First-principles data

| Compound | Case | Functional | Remark | Rh 3d5/2 binding energy (referenced to the Fermi level, calibrated to one measured line) [eV] | Rh 3d5/2 core-level shift with respect to the substrate line [eV] | Rh 3d5/2 core-level shift excluding final-state screening, relative to the same line of the substrate [eV] | Final-state contribution to the Rh 3d5/2 core-level shift relative to the substrate peak [eV] |
|---|---|---|---|---|---|---|---|
| adsorbate-free Rh (111) facet | surface Rh atom (bonded to 9 Rh, and to C of the adsorbate; 0.1 Å above the adsorbate-free surface's top heavy atom; one of 2 alike) beside reacted thiophene (rearranged), adsorbed at a surface density of 1.01 × 10¹⁴ per cm² | r2SCAN ΔSCF on r2SCAN+rVV10 geometries | its lab check passed, but had no case like this; other products may be lower | 307.04 | -0.18 | -0.40 | 0.22 |